Simulation summary

| Formula | Space group | Method | Result |
|---|---|---|---|
| monoclinic CaZr₂F₁₀ | C2/c, #15 | DFT (r2SCAN) | m*_DOS (electrons) 5.4 m₀; effective conduction band density of states (300 K) 3.2e+20 cm⁻³; CB1–CB2 separation 0.02 eV; hole effective mass m_h* 25 m₀; hole DOS mass m_dh 24 m₀; N_v at 300 K 2.9e+21 cm⁻³ |
| monoclinic Sr₂IrNbO₆ | C2/m, #12 | DFT (r2SCAN) | m*_DOS (electrons) 2.3 m₀; effective conduction band density of states (300 K) 8.5e+19 cm⁻³; CB1–CB2 separation 0.19 eV; hole effective mass m_h* 2.2 m₀; hole DOS mass m_dh 7.6 m₀; N_v at 300 K 5.2e+20 cm⁻³ |
| orthorhombic KGdNiO₃ | Cmcm, #63 | r²SCAN+U | m*_DOS (electrons) 9.0 m₀; effective conduction band density of states (300 K) 6.8e+20 cm⁻³; separation between the lowest conduction band and the next one of the same spin 0.00 eV; hole effective mass m_h* 4.9 m₀; hole DOS mass m_dh 10 m₀; N_v at 300 K 8.5e+20 cm⁻³ |
| Cs4LaPm3Se8 | R-3m | r²SCAN+rVV10 | m*_DOS (electrons) 1.1 m₀; effective conduction band density of states (300 K) 2.8e+19 cm⁻³; CB1–CB2 separation 0.00 eV; hole effective mass m_h* 0.85 m₀; hole DOS mass m_dh 1.7 m₀; N_v at 300 K 5.4e+19 cm⁻³ |